DFT (r2SCAN) predicts that Ge diffusion along the (10-11)[1-210] symmetric tilt grain boundary in hcp Ru (remark: this method missed its lab check) has an energy of substitutional Ge above the most favourable Ge configuration there of 0.00 eV and an energy difference between the substitutional Ge–vacancy pair on Ru sites and the most stable state of Ge there of 1.77 eV.
DFT (PBEsol) gives Ge diffusion in the Ir bulk (remark: the same calculation in r2SCAN missed its lab check) an energy of substitutional Ge above the most favourable Ge configuration there of 0.00 eV and an energy difference between the substitutional Ge–vacancy pair on Ir sites and the most stable state of Ge there of 1.55 eV.